Computed values

Task: estimate the r2SCAN meta-GGA result for the (110) surface of NbO2 [I41/a] (ending in O over O and Nb).
Answer: tensile surface stress τ averaged over in-plane directions 0.3 N/m

Task: estimate the r2SCAN+rVV10 result for a C18H10Cl8CuF4N2S2(01-1) slab [P-1] (H termination above Cl).
Answer: surface energy 0.11 J/m2

Q: What does r2SCAN meta-GGA give for a statistically disordered mixed crystal of Ge2.222Si0.778N4 [P63/m]?
A: The ΔE_f is -0.45 eV atom⁻¹.

Task: estimate the r2SCAN with HSE06 band edges result for Ge-site In (In_Ge) in ordered Ge0.3125Si0.6875 [Cm] (site 2a at 0.87 0 0.06).
Answer: number of unpaired electrons (q = 0) 1 and number of unpaired electrons (q = -1) 0.00

Task: estimate the r2SCAN meta-GGA result for a statistically disordered mixed crystal of Cr2Ga0.75Al0.25C [P63/mmc].
Answer: average sphere-integrated spin moment magnitude per Cr atom 1.81 μ_B, average sphere-integrated spin moment magnitude per Al atom 0.09 μ_B and average sphere-integrated spin moment magnitude per Ga atom 0.09 μ_B

Q: What does r2SCAN+rVV10 give for a BaS3(111) slab [P21212] (S termination above Ba, from the bulk band edges)?
A: The E_vac − E_VBM is 4.72 eV.

Task: estimate the r2SCAN+rVV10 result for a statistically disordered mixed crystal of Bi1.25Ru0.75Te3 [R-3m].
Answer: average bismuth–tellurium nearest-neighbour (NN) separation 3.14 Å and average ruthenium–tellurium nearest-neighbour (NN) separation 2.72 Å

Task: estimate the r2SCAN+U result for a FeTaO4(001) slab [P2/c] (2 O termination above FeTa, from the bulk band edges).
Answer: E_vac − E_VBM 7.39 eV

Q: What does r2SCAN meta-GGA give for the Mg–Ta complex (Mg_Hf–Ta_Hf) in HfO2 [Pca21] (remark: the host may rearrange around Mg_Hf–Ta_Hf(+1))?
A: The (+1/-1) thermodynamic transition level above the valence band edge is 0.36 eV.

Task: estimate the r2SCAN with HSE06 band edges result for the H interstitial (H_i) in Sc3GaO6 [R-3] (in the growth that favours it most).
Answer: defect formation energy at mid-gap 1.36 eV

Q: What does PBE0 give for the B–P complex (B_Si–P_Si) in α-quartz SiO2?
A: The (+1/0) thermodynamic transition level above the valence band edge is 1.12 eV.

Task: estimate the r2SCAN with HSE06 band edges result for a Ba self-interstitial (Ba_i) in Ba3HfF10 [Cmcm] (remark: further charges may be stable).
Answer: ZPL (h⁺ capture at q = +1) 6.58 eV, Franck–Condon relaxation energy on hole trapping by the +1 charge state 1.11 eV, average phonon energy ⟨ħω⟩ for hole trapping at a defect of charge +1 47 meV, S (Huang–Rhys, lower bound) for h⁺ capture at q = +1 23.9, classical hole capture barrier from the configuration coordinate diagram (initial charge +1) 6.71 eV and PL peak position for radiative hole capture by the +1 charge state 5.47 eV

Q: What does r2SCAN+rVV10 with HSE06 band edges give for a S vacancy defect (Vac_S) in ordered MoSe1.5S0.5 [P3m1] (in the growth that favours it most)?
A: The defect formation energy at mid-gap is 1.98 eV.

Task: estimate the r2SCAN meta-GGA result for Ti3VN4 [Cmmm].
Answer: magnetic moment 0.00 μ_B/atom

Task: estimate the r2SCAN with HSE06 band edges result for C on O's site in gamma-Y2Si2O7 [P21/c] (site 2a at 0 0 0, in the growth that favours it most) (remark: further charges may be stable).
Answer: defect formation energy at mid-gap 3.68 eV

Q: What does r2SCAN+rVV10 give for CaC2S2O6F6 [R-3]?
A: The overall nucleus-to-nucleus thickness of the 2D sheet is 8.07 Å, the layer strain upon isolation from the bulk is 0.0 %, the layer-to-layer distance in the crystal is 10.39 Å and the shortest distance between atoms in adjacent layers is 2.95 Å.

Task: estimate the r2SCAN meta-GGA result for a Cs2LiVO4(010) slab [Cmc21] (Cs termination above Cs and O, from the bulk band edges).
Answer: CBM depth below vacuum -0.20 eV

Q: What does r2SCAN+rVV10 give for an YSc2Te4(20-1) slab [C2/m] (Te termination above Sc)?
A: The change in distance of the outermost Te atoms from the slab midplane on relaxation is 0.05 Å.

Q: What does DD-RSH-CAM give for an O self-interstitial (O_i) in Pb3GeO5 [P21] (remark: further charges may be stable)?
A: The (+2/0) thermodynamic transition level above the valence band edge is 1.21 eV, the (+2/0) thermodynamic transition level below the conduction band edge is 2.75 eV, the (0/-2) thermodynamic transition level above the valence band edge is 2.07 eV and the (0/-2) thermodynamic transition level below the conduction band edge is 1.89 eV.

Task: estimate the r2SCAN+rVV10 result for an As2S3O12(001) slab [P21/c] (O termination above 2 O, from the bulk band edges).
Answer: CBM depth below vacuum 3.73 eV

Q: What does r2SCAN meta-GGA give for the (0001) surface of NaBaPdH3 [P63/mmc] (ending in half a plane of Na over BaPdH3)?
A: The surface energy is 0.51 J/m2.

Q: What does r2SCAN+rVV10 give for a Sb2S3(100) slab [C2/m] (S termination above Sb and 2 S)?
A: The surface energy is 0.25 J/m2.

Task: estimate the r2SCAN with HSE06 band edges result for Ge vacancy in Ag2HgGeS4 [I-42m] (remark: further charges may be stable).
Answer: (+2/0) thermodynamic transition level above the valence band edge 0.77 eV, (+2/0) thermodynamic transition level below the conduction band edge 0.46 eV, (0/-1) thermodynamic transition level above the valence band edge 1.07 eV and (0/-1) thermodynamic transition level below the conduction band edge 0.16 eV

Task: estimate the r2SCAN meta-GGA result for an AlB2-type U2Ti(0001) slab (2 U termination above Ti).
Answer: work function 3.42 eV